DFT results

Formula, Space group, Case, Method, Remark, Highest optical phonon frequency at Γ [cm-1], experiment
In4P3As, P3m1, -, r²SCAN, without LO-TO splitting, 332, -
H5NCl2, Imm2, at 8 GPa, DFT-LDA, without LO-TO splitting, 3147, -
HfNi₂Si₃, P4̄m2, -, GGA-PBEsol, without LO-TO splitting, 366, -
RuO2, P42/mnm, "+3% biaxial strain in the (110) plane, other dimensions held", HSE, without LO-TO splitting, 671, "unstrained RuO2 (rutile, P42/mnm): highest zone-centre phonon = 716 cm⁻¹ (single crystal, B2g, highest of Raman-active modes only, Raman scattering)"